First-principles data

compound; space group; case; functional; remark; result
bixbyite scandium sesquioxide; -; oxygen divacancy, most stable geometry for each charge state; DD-r2SCAN; "the supercell may bias an open shell's anisotropy; not checked against measurements"; "lowest principal value of the elastic dipole (positive if it expands the crystal) (charge -1, Fermi level at the valence band top) -0.4 eV; middle principal value of the elastic dipole (positive if it expands the crystal) (charge -1, Fermi level at the valence band top) 1.5 eV; highest principal value of the elastic dipole (positive if it expands the crystal) (charge -1, Fermi level at the valence band top) 4.3 eV"
rhombohedral lanthanum aluminium oxide; -; nitrogen interstitial defect, in the lowest-energy configuration along its migration path; r2SCAN; "rough, as the host's stress is far from linear; a rival form or path lies close; not checked against measurements"; "lowest principal value of the elastic dipole (positive if it expands the crystal) (charge -1, Fermi level at the valence band top) 9.1 eV; middle principal value of the elastic dipole (positive if it expands the crystal) (charge -1, Fermi level at the valence band top) 17.6 eV; highest principal value of the elastic dipole (positive if it expands the crystal) (charge -1, Fermi level at the valence band top) 32.0 eV"
4H-carborundum; P6₃mc; carbon-on-silicon antisite, most stable geometry for each charge state; DD-r2SCAN; not checked against measurements; "lowest principal value of the elastic dipole (positive if it expands the crystal) (charge 0) -14.4 eV; middle principal value of the elastic dipole (positive if it expands the crystal) (charge 0) -14.4 eV; highest principal value of the elastic dipole (positive if it expands the crystal) (charge 0) -14.1 eV"
alpha-quartz germanium(IV) oxide; -; hafnium at the germanium position, most stable geometry for each charge state; HSEsol; "the supercell may bias an open shell's anisotropy; not checked against measurements"; "lowest principal value of the elastic dipole (positive if it expands the crystal) (charge +1, Fermi level at the valence band top) 0.1 eV; middle principal value of the elastic dipole (positive if it expands the crystal) (charge +1, Fermi level at the valence band top) 1.8 eV; highest principal value of the elastic dipole (positive if it expands the crystal) (charge +1, Fermi level at the valence band top) 7.3 eV"
indium gallium zinc oxide (InGaZnO₄); P2/m; complex of tin at the indium position and lithium at the zinc position, ordered cation sublattice, most stable configuration taken separately for each charge state; DD-r2SCAN; not checked against measurements; "lowest principal value of the elastic dipole (positive if it expands the crystal) (charge 0) -5.7 eV; middle principal value of the elastic dipole (positive if it expands the crystal) (charge 0) -5.2 eV; highest principal value of the elastic dipole (positive if it expands the crystal) (charge 0) -4.4 eV"
ferroelectric orthorhombic hafnium(IV) oxide; -; complex of a hydrogen interstitial defect and aluminum at the hafnium position, most stable geometry for each charge state; DD-r2SCAN; not checked against measurements; "lowest principal value of the elastic dipole (positive if it expands the crystal) (charge -2, Fermi level at the valence band top) -4.6 eV; middle principal value of the elastic dipole (positive if it expands the crystal) (charge -2, Fermi level at the valence band top) -1.0 eV; highest principal value of the elastic dipole (positive if it expands the crystal) (charge -2, Fermi level at the valence band top) 12.1 eV"
anatase (titanium(IV) oxide); -; nitrogen interstitial defect, in the lowest-energy configuration along its migration path; r2SCAN; not checked against measurements; "lowest principal value of the elastic dipole (positive if it expands the crystal) (charge +3, Fermi level at the valence band top) 15.1 eV; middle principal value of the elastic dipole (positive if it expands the crystal) (charge +3, Fermi level at the valence band top) 17.1 eV; highest principal value of the elastic dipole (positive if it expands the crystal) (charge +3, Fermi level at the valence band top) 19.9 eV"
elemental silicon (Si); -; complex of a nitrogen interstitial defect and a hydrogen interstitial defect, most stable geometry for each charge state; HSE06; -; "lowest principal value of the elastic dipole (positive if it expands the crystal) (charge 0) 2.8 eV; middle principal value of the elastic dipole (positive if it expands the crystal) (charge 0) 3.1 eV; highest principal value of the elastic dipole (positive if it expands the crystal) (charge 0) 19.6 eV"
C; Fd-3m; Si on C's site next to a vacancy of C, in its lowest form at each charge; r2SCAN; -; "lowest principal value of the elastic dipole (positive if it expands the crystal) (charge -1, Fermi level at the valence band top) -21.9 eV; middle principal value of the elastic dipole (positive if it expands the crystal) (charge -1, Fermi level at the valence band top) 20.9 eV; highest principal value of the elastic dipole (positive if it expands the crystal) (charge -1, Fermi level at the valence band top) 26.8 eV"
ordered Hf₀.₅Zr₀.₅O₂; Pc; hydrogen interstitial defect, ordered alloy, lowest-energy configuration along the migration path; r2SCAN; "a rival form or path lies close; not checked against measurements"; "lowest principal value of the elastic dipole (positive if it expands the crystal) (charge +1, Fermi level at the valence band top) -1.8 eV; middle principal value of the elastic dipole (positive if it expands the crystal) (charge +1, Fermi level at the valence band top) 3.1 eV; highest principal value of the elastic dipole (positive if it expands the crystal) (charge +1, Fermi level at the valence band top) 5.3 eV"
elemental ruthenium (Ru); -; cobalt–vacancy pair, in the lowest-energy configuration along its migration path; PBEsol; "a rival form or path lies close; this method missed its lab check"; "lowest principal value of the elastic dipole (positive if it expands the crystal) -17.1 eV; middle principal value of the elastic dipole (positive if it expands the crystal) -15.1 eV; highest principal value of the elastic dipole (positive if it expands the crystal) -12.3 eV"
β-gallium sesquioxide; -; beryllium at the gallium position, most stable geometry for each charge state; DD-r2SCAN; not checked against measurements; "lowest principal value of the elastic dipole (positive if it expands the crystal) (charge -1, Fermi level at the valence band top) -9.9 eV; middle principal value of the elastic dipole (positive if it expands the crystal) (charge -1, Fermi level at the valence band top) -9.2 eV; highest principal value of the elastic dipole (positive if it expands the crystal) (charge -1, Fermi level at the valence band top) -6.9 eV"
hexagonal La2O3; P-3m1; interstitial H next to interstitial H, in its lowest form at each charge; DD-r2SCAN; not checked against measurements; "lowest principal value of the elastic dipole (positive if it expands the crystal) (charge +2, Fermi level at the valence band top) 9.4 eV; middle principal value of the elastic dipole (positive if it expands the crystal) (charge +2, Fermi level at the valence band top) 11.5 eV; highest principal value of the elastic dipole (positive if it expands the crystal) (charge +2, Fermi level at the valence band top) 16.3 eV"
zinc-blende AlAs; F-43m; interstitial P, in the lowest form on its migration path; r2SCAN; "a rival form or path lies close; not checked against measurements"; "lowest principal value of the elastic dipole (positive if it expands the crystal) (charge +1, Fermi level at the valence band top) 4.8 eV; middle principal value of the elastic dipole (positive if it expands the crystal) (charge +1, Fermi level at the valence band top) 8.6 eV; highest principal value of the elastic dipole (positive if it expands the crystal) (charge +1, Fermi level at the valence band top) 17.4 eV"
zinc-blende GaP; F-43m; interstitial B, in the lowest form on its migration path; PBEsol; not checked against measurements; "lowest principal value of the elastic dipole (positive if it expands the crystal) (charge +1, Fermi level at the valence band top) 1.0 eV; middle principal value of the elastic dipole (positive if it expands the crystal) (charge +1, Fermi level at the valence band top) 7.6 eV; highest principal value of the elastic dipole (positive if it expands the crystal) (charge +1, Fermi level at the valence band top) 16.5 eV"
low quartz (silicon(IV) oxide); -; mercury at the silicon position, most stable geometry for each charge state; HSE06; not checked against measurements; "lowest principal value of the elastic dipole (positive if it expands the crystal) (charge -2, Fermi level at the valence band top) 1.0 eV; middle principal value of the elastic dipole (positive if it expands the crystal) (charge -2, Fermi level at the valence band top) 3.6 eV; highest principal value of the elastic dipole (positive if it expands the crystal) (charge -2, Fermi level at the valence band top) 10.7 eV"
BN; F-43m; C on B's site next to a vacancy of B, in its lowest form at each charge; HSE06; not checked against measurements; "lowest principal value of the elastic dipole (positive if it expands the crystal) (charge -2, Fermi level at the valence band top) 1.5 eV; middle principal value of the elastic dipole (positive if it expands the crystal) (charge -2, Fermi level at the valence band top) 3.1 eV; highest principal value of the elastic dipole (positive if it expands the crystal) (charge -2, Fermi level at the valence band top) 5.3 eV"
α-Al2O3; R-3c; Mg on Al's site next to interstitial H, in its lowest form at each charge; HSE06; "the pair may not be bound; not checked against measurements"; "lowest principal value of the elastic dipole (positive if it expands the crystal) (charge -2, Fermi level at the valence band top) -2.9 eV; middle principal value of the elastic dipole (positive if it expands the crystal) (charge -2, Fermi level at the valence band top) 26.3 eV; highest principal value of the elastic dipole (positive if it expands the crystal) (charge -2, Fermi level at the valence band top) 30.1 eV"
khatyrkite (copper dialuminide); -; manganese at the copper position; r2SCAN; not checked against measurements; "lowest principal value of the elastic dipole (positive if it expands the crystal) 1.2 eV; middle principal value of the elastic dipole (positive if it expands the crystal) 2.4 eV; highest principal value of the elastic dipole (positive if it expands the crystal) 2.4 eV"
zincblende Si₀.₅Ge₀.₅; -; complex of a hydrogen interstitial defect and carbon at the silicon position, ordered alloy, ground-state structure in each charge state; HSE06; not checked against measurements; "lowest principal value of the elastic dipole (positive if it expands the crystal) (charge 0) -9.2 eV; middle principal value of the elastic dipole (positive if it expands the crystal) (charge 0) -9.2 eV; highest principal value of the elastic dipole (positive if it expands the crystal) (charge 0) 6.1 eV"
columbium (Nb); -; molybdenum–vacancy pair, in the lowest-energy configuration along its migration path; r2SCAN; "a rival form or path lies close; the same calculation in PBEsol missed its lab check"; "lowest principal value of the elastic dipole (positive if it expands the crystal) -11.5 eV; middle principal value of the elastic dipole (positive if it expands the crystal) -11.3 eV; highest principal value of the elastic dipole (positive if it expands the crystal) -11.3 eV"
beta-Si3N4; P63/m; B on Si's site next to P on Si's site, in its lowest form at each charge; r2SCAN; "the supercell may bias an open shell's anisotropy; not checked against measurements"; "lowest principal value of the elastic dipole (positive if it expands the crystal) (charge +1, Fermi level at the valence band top) -21.3 eV; middle principal value of the elastic dipole (positive if it expands the crystal) (charge +1, Fermi level at the valence band top) -13.7 eV; highest principal value of the elastic dipole (positive if it expands the crystal) (charge +1, Fermi level at the valence band top) -12.3 eV"
cubic yttrium sesquioxide; Ia3̄; tin at the yttrium position, most stable geometry for each charge state; DD-r2SCAN; not checked against measurements; "lowest principal value of the elastic dipole (positive if it expands the crystal) (charge +1, Fermi level at the valence band top) -9.4 eV; middle principal value of the elastic dipole (positive if it expands the crystal) (charge +1, Fermi level at the valence band top) -9.4 eV; highest principal value of the elastic dipole (positive if it expands the crystal) (charge +1, Fermi level at the valence band top) -7.0 eV"
CuAu-I ordered InGaAs2; P-4m2; Si on Ga's site next to a vacancy of In, an ordered alloy, in its lowest form at each charge; r2SCAN; not checked against measurements; "lowest principal value of the elastic dipole (positive if it expands the crystal) (charge 0) -14.7 eV; middle principal value of the elastic dipole (positive if it expands the crystal) (charge 0) -13.3 eV; highest principal value of the elastic dipole (positive if it expands the crystal) (charge 0) -5.8 eV"